Task: estimate the DFT-PBE result for HfZrS4 (#119).
Answer: calculated bandgap energy 0.53 eV

Task: estimate the DFT (LDA) result for GeSi2 (#12) (+3% [100] uniaxial strain, lateral dimensions fixed).
Answer: calculated bandgap energy 0.29 eV

Task: estimate the SCAN result for SnO2 (#180).
Answer: calculated bandgap energy 2.50 eV
When SnO2 (P42/mnm) is measured, the band gap is 3.5 eV (approximate).

Task: estimate the DFT (r2SCAN) result for 2H-WTe2.
Answer: calculated bandgap energy 0.92 eV
In experiments on WTe2 (1T', 6-layer polytype), the band gap is 0.06 eV (quantum spin Hall monolayer on bilayer graphene/6H-SiC, scanning tunneling spectroscopy).

Q: What does DFT (LDA) give for CaMgBiF (#129)?
A: The calculated bandgap energy is 0.68 eV.

Task: estimate the DFT (LDA) result for TaNb5N6 (Cm) (+1.5% biaxial strain in the (001) plane).
Answer: calculated bandgap energy 0.00 eV

Q: What does BLYP give for Pb3HfTi2O9 (#65) (at p = 8 GPa)?
A: The calculated bandgap energy is 2.19 eV.

Q: What does HSE03 give for an isolated sheet of HfZrSn2Se8 (uniaxial strain of +2.4% in the sheet plane, transverse to the shortest primitive vector) (remark: doubtful: the step to a band edge, which was taken from another method's bands, may not hold here)?
A: The calculated bandgap energy is 0.00 eV.

Task: estimate the HSEsol result for SrHfO3 (#38) (at p = 10 GPa).
Answer: calculated bandgap energy 5.30 eV
In experiments on SrHfO3 (cubic perovskite, Pm-3m) at ambient pressure, the band gap is 6.1 eV.

Task: estimate the GLLB-SC result for a sheet of As4Se3S3 (+4% uniaxial strain along a shortest lattice vector).
Answer: calculated bandgap energy 3.26 eV

Task: estimate the DFT (LDA) result for TiMoN2 (P3m1).
Answer: calculated bandgap energy 0.00 eV

Q: What does HSE06@PBE give for ZnHgSSe (R3m) (-1% uniaxial strain along [11-20])?
A: The calculated bandgap energy is 1.20 eV.

Q: What does HSE06@PBE give for a sheet of Sb2Se2Te (+3% biaxial strain in its plane)?
A: The calculated bandgap energy is 1.02 eV.

Task: estimate the DFT-PBEsol result for TiSiO4 (#65) (constrained to the SnSiO4 lattice).
Answer: calculated bandgap energy 0.95 eV

Task: estimate the DFT-PBEsol result for 3C-SiC (#216).
Answer: calculated bandgap energy 1.24 eV
Measurements on it find a band gap of 2.3 eV (β (cubic, 3C)).

Task: estimate the GW (G0W0 from PBE) result for Ti3SiO8 (#12) (+1% biaxial strain parallel to (001)).
Answer: calculated bandgap energy 2.82 eV

Task: estimate the HSEsol result for an isolated sheet of WMo3O12 (uniaxial strain of +2% in the sheet plane, transverse to the shortest primitive vector).
Answer: calculated bandgap energy 1.04 eV

Q: What does GW (G0W0 from PBE) give for InP (shear strain of +3.6% between the [110] and [001] directions)?
A: The calculated bandgap energy is 0.89 eV.
In the lab, unstrained InP (cubic, F-43m) shows a band gap of 1.34 eV (293 K).

Q: What does DFT-PBE give for MgIn (#166)?
A: The calculated bandgap energy is 0.00 eV.

Q: What does DFT (LDA) give for VSnS4 (P2/m) (+1.5% biaxial strain in the (100) plane) (remark: not the ground state)?
A: The calculated bandgap energy is 0.00 eV.

Task: estimate the DFT-PBE result for AuZn2Sn2 (#37) (+1.5% [010] uniaxial strain, lateral dimensions fixed).
Answer: calculated bandgap energy 0.00 eV

Q: What does revTPSS give for HfZr2Nb2N5 (#160) (-1.6% biaxial strain parallel to (0001))?
A: The calculated bandgap energy is 0.00 eV.

Q: What does GLLB-SC give for Pb2AsI (#38)?
A: The calculated bandgap energy is 0.71 eV.

Task: estimate the DFT-PBEsol result for Zr3VC4 (Pm-3m).
Answer: calculated bandgap energy 0.00 eV